{"formula": "Zr3TiV2Ge4", "sg": "Amm2", "xc": "r2SCAN meta-GGA", "density of states within about 0.2 eV of the Fermi level [states/eV per atom]": 0.547}
{"formula": "Y2CuAgSe4", "sg": "Pm", "case": "-1.2% biaxial strain in the (001) plane", "xc": "DFT (PBEsol)", "remark": "doubtful", "mean electron effective mass [m_e]": 0.71}
{"formula": "trigonal Mg1 Se2 Te4 Zn5", "sg": "P3m1, no. 156", "case": "+1.2% equibiaxial strain in (0001)", "xc": "PET-OMat-S (machine-learned potential)", "volume [Å³/atom]": 28.8}
{"formula": "orthorhombic Cd1 Cs2 Se3 Sn1 Te1", "sg": "Cmm2, no. 35", "xc": "SevenNet-l3i5 (machine-learned potential)", "highest zone-centre vibration of the computed cell [cm⁻¹]": 211.2, "energy relative to the Cm order [meV/atom]": 0.891}
{"formula": "In2Al4P3Sb3", "sg": "P3m1", "case": "-3% biaxial strain in the (0001) plane", "xc": "r2SCAN meta-GGA", "lattice constant a [Å]": 4.083, "lattice constant c [Å]": 21.05, "density [g/cm³]": 4.347, "mean distance to the nearest neighbour [Å]": 2.477, "shortest distance from Al to its first shell of neighbours [Å]": 2.353, "longest distance from Al to its first shell of neighbours [Å]": 2.659}
{"formula": "tetragonal Ba4 H10 Sn1", "sg": "I4/m, no. 87", "xc": "M06-SX", "calculated smallest direct gap [eV]": 2.044}
{"formula": "S2 Sn1", "case": "atomically thin sheet, +1% equibiaxial in-plane strain", "xc": "HSE06@PBE", "calculated band gap [eV]": 2.45}
{"formula": "tetragonal Be2 Cd3 S1 Se4", "sg": "I-4m2, no. 119", "case": "-3% equibiaxial strain in (001)", "xc": "GW (G0W0@PBEsol)", "calculated smallest direct gap [eV]": 1.655}
{"formula": "cubic Cl8 Ge3", "sg": "F-43c, no. 219", "case": "at a pressure of 4 GPa", "xc": "PBEsol+D3(BJ)", "mean electron effective mass [m_e]": 1.40}
{"formula": "EuPt4Ag", "sg": "F-43m", "xc": "PBEsol+SOC", "remark": "not the ground state; doubtful", "density of states within about 0.2 eV of the Fermi level [states/eV per atom]": 1.587}
{"formula": "ZrFeC2", "sg": "P4/nmm", "xc": "DFT (PBEsol)", "remark": "without LO-TO splitting", "highest zone-center phonon frequency [cm-1]": 1048}
{"formula": "D019 Fe3Ge", "sg": "P63/mmc", "case": "-3.6% biaxial strain in the (0001) plane", "xc": "DFT (PBEsol)", "remark": "doubtful", "net magnetic moment [μB/atom]": 1.39, "lab value": "unstrained Fe3Ge (Ni3Sn type, P63/mmc): saturation moment per atom 1.43 μB"}